Crystal & Symmetry & Case & Method & Remark & Result \\
\hline
gaseous CuCp(SMe2) & - & name: (cyclopentadienyl)(dimethyl sulfide)copper & G0W0@ωB97X-D3(BJ)//ωB97X-D3(BJ) & not checked against measurements & binding energy of occupied level 13 (counted from the highest, with levels of like energy grouped) 16.0 eV; binding energy of occupied level 14 (counted from the highest, with levels of like energy grouped) 16.6 eV; binding energy of occupied level 15 (counted from the highest, with levels of like energy grouped) 17.1 eV; binding energy of occupied level 16 (counted from the highest, with levels of like energy grouped) 20.5 eV; binding energy of occupied level 17 (counted from the highest, with levels of like energy grouped) 21.5 eV; binding energy of occupied level 18 (counted from the highest, with levels of like energy grouped) 23.5 eV \\
4H-SiC & P63mc & Er on Si's site, 4H polytype, quasi-cubic (k) Si site, charge +1, 2 unpaired electrons, no free-carrier scattering, 1e20 defects/cm³, averaged over directions & r2SCAN + T-matrix and Boltzmann transport & this method missed its lab check on dopants that give free carriers; the defect's scattering is probably a little low; leaves out scattering by the defect's spin or reorientation; rough, as its electronic state depends on the k-points; sensitive to a small gap between the defect's levels & lattice thermal conductivity at 300 K (with only the defect's force-constant change) 174 W/(m K) \\
NbN & Fm-3m & (100) equi-biaxial tensile straining with free Poisson relaxation perpendicular to the plane & r2SCAN meta-GGA & in r2SCAN the structure is unstable, or nearly so, even before it's strained & strain energy (at 0.8% biaxial strain) 3.2 meV/atom; strain energy (at 2% biaxial strain) 19.0 meV/atom; strain energy (at 4% biaxial strain) 69.2 meV/atom; strain energy (at 6% biaxial strain) 143.9 meV/atom; strain energy (at 8% biaxial strain) 235.3 meV/atom; strain energy (at 10% biaxial strain) 339.0 meV/atom \\
baddeleyite-type HfO2 & - & oxygen vacancy neighboring aluminum replacing hafnium, O site with 4 Hf ligands, mean bond length 2.20 Å, net spin moment 1 μB when the charge is 0 and 0 μB when it is -1, metastable geometry at charge 0 & HSE06 hybrid DFT & the host also self-traps holes; such barriers missed their lab check, and real ones can be far lower & Marcus capture barrier (hole capture at charge -1) 2.46 eV \\
bare monoclinic ZrO2(-111) & - & I atom (in I3Ti; bonded to Ti, and to 2 Zr of the surface) of reacted TiI4 (split into I3Ti (on O and Zr) and I (on Zr)), coverage 0.75 per nm² & HSE06 ΔSCF on r2SCAN+rVV10 geometries & its lab check passed, but had no case like this; other products may be lower & core-level I 3d5/2 binding energy (from the vacuum level of the adsorbate-free surface, calibrated to one measured line) 624.62 eV \\
pristine NiSi(010) in the Pnma setting with b as the smallest lattice parameter & - & C atom (bonded to H and 2 C) of intact adsorbed CpH, surface coverage 0.89 nm⁻² & PBEsol ΔSCF on r2SCAN+rVV10 geometries & not checked against measurements; the thin slab distorts; the surface is metastable, as it has a lower form & core-level C 1s binding-energy shift (relative to C bonded to H and 2 C in gaseous CpH, 1.35 and 1.46 Å from its heavy neighbours, after adding the adsorbate-free surface's work function) -1.57 eV \\
α-cristobalite SiO2(101) with 4.9 single silanols per nm² & - & C atom (bonded to 3 H and In; one of 2 alike) of intact adsorbed InMe2(OiPr), coverage 0.61 per nm² & HSE06 ΔSCF on r2SCAN+rVV10 geometries & not checked against measurements; at best metastable, as a reacted form is lower & core-level C 1s binding-energy shift (relative to C bonded to 3 H and In in gaseous InMe2(OiPr)) -0.48 eV \\
bare Rh(111) & - & ordered monolayer of the thiol C12H23F3S (R-SH → RS* + ½ H2, R = 12,12,12-trifluorododecyl), 4.02 molecules per nm², 1 per cell & optB88-vdW on rev-vdW-DF2 geometries & not checked against measurements; noisy by about 0.05 eV & work function of the uncoated surface 5.46 eV \\